First-principles data

the Ca2In (010) surface in Pnma, orthorhombic (5.3 Å slab) was studied in rev-vdW-DF2 (remark: doubtful: it includes the strain energy of another functional's geometry), where its surface energy per unit area equals 0.65 J/m2. Within DFT-HSE06, the (001) surface of Ca4PdIn in C2/c (8.4 Å film) (remark: doubtful: it includes the strain energy of another functional's geometry) is found to have a surface energy per unit area of 0.65 J/m2. Within DFT-HSE06, the Y3GeTe2 (010) surface in C2/m, monoclinic (12.7 Å slab) (remark: doubtful: it includes the strain energy of another functional's geometry) is found to have a surface energy per unit area of 1.38 J/m2. the WMoIrAg (010) surface in Pmm2, orthorhombic (15.7 Å slab) was studied in DFT-HSE06 (remark: doubtful: it includes the strain energy of another functional's geometry), where its surface energy per unit area equals 2.22 J/m2. Within BEEF-vdW, the MgHg2Se3 (100) surface in Imm2, orthorhombic (10.8 Å slab) (remark: doubtful: it includes the strain energy of another functional's geometry) is found to have a surface energy per unit area of 0.29 J/m2. Within PET-OMAD-S+D3(BJ) (machine-learned potential), the (010) surface of Cu2CdGeS3Te in Cm (15.8 Å film) is found to have a surface energy per unit area of 0.83 J/m2. the Mg2Pd3Sb (11-20) surface in P-3m1, trigonal (6.8 Å slab) was studied in r2SCAN+D3(BJ), where its surface energy per unit area equals 1.26 J/m2. Within DFT-PBEsol, the Ta4Pt5Zn (101) surface in P4/mmm, tetragonal (8.3 Å slab) is found to have a surface energy per unit area of 2.74 J/m2. Within DFT-r2SCAN, the CaZn3Ge2 (001) surface in C2/m, monoclinic (13.5 Å slab) is found to have a surface energy per unit area of 0.66 J/m2. the Ti5Mo3 (110) surface in P4/mmm, tetragonal (4.5 Å slab) was studied in EAM (force field), where its surface energy per unit area equals 1.60 J/m2. the Pt3Ag (11-20) surface in R-3m, rhombohedral (4.1 Å slab) was studied in r2SCAN+SOC (remark: doubtful: it includes the strain energy of another functional's geometry), where its surface energy per unit area equals 1.93 J/m2. Within DFT-r2SCAN, the Hf2NbGa (110) surface in P4/mmm, tetragonal (12.1 Å slab) is found to have a surface energy per unit area of 1.92 J/m2.